Simulation summary

Within ωB97X-D3(BJ), the first-order saddle point on the gas-phase ligand-exchange pathway from VOCl3 + Zn(C2H5)2 to VO(C2H5)Cl2 + Zn(C2H5)Cl (singlet PES) is found to have a Zn-Cl distance (forming bond) of 2.82 Å and a MBO(Zn···Cl) for the bond being formed of 0.12.
gaseous ZnCl(hfac)⁻ (doublet, anion of: chloro(hexafluoroacetylacetonato)zinc) was studied in ωB97X-D3(BJ), where its r(Zn-Cl) equals 2.167 Å, its Zn(center)–O(ligand) distance equals 1.899 Å, its Cl–Zn–O interatomic angle equals 128 degrees and its θ(O–Zn–O) equals 103 degrees.
Within ωB97X-D3(BJ), gaseous ZnCl(Me-amd)⁺ (doublet, cation of: chloro(N,N'-dimethylacetamidinato)zinc) is found to have a r(Zn-Cl) of 2.076 Å, a Zn(center)–N(ligand) distance of 2.083 Å, a smallest Cl–Zn–N valence angle of 148 degrees, a widest Cl–Zn–N angle of 149 degrees and a θ(N–Zn–N) of 63 degrees.
the first-order saddle point on the gas-phase ligand-exchange pathway from GeCl4 + Zn(C2H5)2 to GeCl3CH2CH3 + Zn(C2H5)Cl (singlet PES) was studied in ωB97X-D3(BJ), where its Zn-Cl distance (forming bond) equals 2.68 Å and its MBO(Zn···Cl) for the bond being formed equals 0.21.